formula, symmetry, case, method, remark, result
orthorhombic perovskite CaO3Ru, -, He at an interstitial site, r²SCAN, in a cell of 20 atoms, He binding energy (one added atom) -1.71 eV; volume change on inserting one He atom 3.9 Å^3
monoclinic P2V, C2/m, He at an interstitial site, r²SCAN, in a cell of 18 atoms, He binding energy (one added atom) -3.15 eV; volume change on inserting one He atom 7.1 Å^3
tetragonal Hf2N3Ti, I4/mmm, He at an interstitial site, r²SCAN, -, He binding energy (one added atom) -4.18 eV; volume change on inserting one He atom 6.0 Å^3; net cell magnetic moment change ΔM for one added He atom 0.00 Bohr magnetons
tetragonal B2Fe5Ge, I4/mcm, He at an interstitial site, r²SCAN, -, He binding energy (one added atom) -3.36 eV; volume change on inserting one He atom 8.2 Å^3; net cell magnetic moment change ΔM for one added He atom 0.17 Bohr magnetons